* Sr2PdSi2 (C2/m, No. 12): r2SCAN meta-GGA nearest-neighbour Si–Si distance 2.32 angstrom, minimum palladium–silicon bond distance d_min 2.51 angstrom, minimum strontium–silicon bond distance d_min 3.14 angstrom
* Sc4Co3In (P4/mmm, No. 123): r2SCAN meta-GGA minimum scandium–cobalt bond distance d_min 2.68 angstrom, minimum scandium–indium bond distance d_min 3.12 angstrom
* Sc2PtGa3 (Fmmm, No. 69): r2SCAN meta-GGA nearest-neighbour Ga–Ga distance 2.49 angstrom, minimum platinum–gallium bond distance d_min 2.49 angstrom, minimum scandium–gallium bond distance d_min 2.95 angstrom, minimum scandium–platinum bond distance d_min 2.96 angstrom
* Ag14AlSn (Amm2): r2SCAN meta-GGA nearest-neighbour Ag–Ag distance 2.86 angstrom, minimum silver–aluminum bond distance d_min 2.88 angstrom, minimum silver–tin bond distance d_min 2.91 angstrom
* PaSbTe (P4/nmm, No. 129): r2SCAN+rVV10 nearest-neighbour Sb–Sb distance 3.07 angstrom, minimum protactinium–tellurium bond distance d_min 3.22 angstrom
* Na3Y2RhO6 (C2/m, No. 12): r2SCAN meta-GGA minimum rhodium–oxygen bond distance d_min 2.13 angstrom, minimum yttrium–oxygen bond distance d_min 2.26 angstrom, minimum sodium–oxygen bond distance d_min 2.36 angstrom
* WMo3 (Pm-3n, No. 223): r2SCAN meta-GGA nearest-neighbour Mo–Mo distance 2.52 angstrom, minimum tungsten–molybdenum bond distance d_min 2.81 angstrom
* PtCuAl2 (Fm-3m): r2SCAN meta-GGA minimum copper–aluminum bond distance d_min 2.61 angstrom, minimum platinum–aluminum bond distance d_min 2.61 angstrom
* Zr2Au2InAl (Pm): r2SCAN meta-GGA minimum gold–aluminum bond distance d_min 2.68 angstrom, minimum zirconium–gold bond distance d_min 2.69 angstrom, minimum gold–indium bond distance d_min 2.77 angstrom
* PbNp2Br8 (C2/m): r2SCAN+rVV10 minimum neptunium–bromine bond distance d_min 2.91 angstrom, minimum lead–bromine bond distance d_min 2.98 angstrom
* K4AcPu3O12 (C2/m, No. 12): r2SCAN+U minimum plutonium–oxygen bond distance d_min 1.94 angstrom, minimum actinium–oxygen bond distance d_min 2.41 angstrom, minimum potassium–oxygen bond distance d_min 2.86 angstrom
* KAsTeO6 (P312): r2SCAN meta-GGA minimum arsenic–oxygen bond distance d_min 1.85 angstrom, minimum tellurium–oxygen bond distance d_min 1.94 angstrom, minimum potassium–oxygen bond distance d_min 2.74 angstrom
* NaTc2O2Cl6 (Immm, No. 71): r2SCAN+rVV10 minimum technetium–oxygen bond distance d_min 1.84 angstrom, minimum technetium–chlorine bond distance d_min 2.37 angstrom, minimum sodium–chlorine bond distance d_min 2.96 angstrom
* C4N4S3 (Pbcn, No. 60): r2SCAN+rVV10 minimum carbon–nitrogen bond distance d_min 1.16 angstrom, nearest-neighbour C–C distance 1.40 angstrom, minimum nitrogen–sulfur bond distance d_min 1.57 angstrom
* In2Sn (I4/mmm, No. 139): r2SCAN meta-GGA nearest-neighbour In–In distance 3.23 angstrom, nearest-neighbour Sn–Sn distance 3.23 angstrom
* YFeAl (Imma): r2SCAN meta-GGA nearest-neighbour Fe–Fe distance 2.69 angstrom, minimum iron–aluminum bond distance d_min 2.70 angstrom, minimum yttrium–iron bond distance d_min 3.12 angstrom
* CrVO4-type iron vanadate: r2SCAN+U minimum vanadium–oxygen bond distance d_min 1.66 angstrom, minimum iron–oxygen bond distance d_min 1.98 angstrom
* Cr8ZnAl3 (P4/mmm): r2SCAN meta-GGA nearest-neighbour Cr–Cr distance 2.51 angstrom, minimum chromium–aluminum bond distance d_min 2.63 angstrom, minimum chromium–zinc bond distance d_min 2.64 angstrom
* CaAg5Al2 (Immm, No. 71): r2SCAN meta-GGA minimum silver–aluminum bond distance d_min 2.57 angstrom, minimum calcium–aluminum bond distance d_min 3.25 angstrom
* UPt2Ge2 (P4/nmm): r2SCAN meta-GGA minimum platinum–germanium bond distance d_min 2.43 angstrom, minimum uranium–germanium bond distance d_min 3.28 angstrom
* MnSeI (Pmmn, No. 59): r2SCAN+rVV10 minimum manganese–selenium bond distance d_min 2.56 angstrom, minimum manganese–iodine bond distance d_min 2.74 angstrom
* Nb2RuAl3 (P63/mmc, No. 194): r2SCAN meta-GGA minimum ruthenium–aluminum bond distance d_min 2.51 angstrom, nearest-neighbour Nb–Nb distance 2.86 angstrom
* La3EuHf4O14 (R-3m, No. 166): r2SCAN meta-GGA minimum hafnium–oxygen bond distance d_min 2.08 angstrom, minimum europium–oxygen bond distance d_min 2.25 angstrom, minimum lanthanum–oxygen bond distance d_min 2.35 angstrom
* Mg2NiIr5B2 (P4/mbm, No. 127): r2SCAN meta-GGA minimum iridium–boron bond distance d_min 2.15 angstrom, minimum nickel–iridium bond distance d_min 2.55 angstrom, minimum magnesium–boron bond distance d_min 2.59 angstrom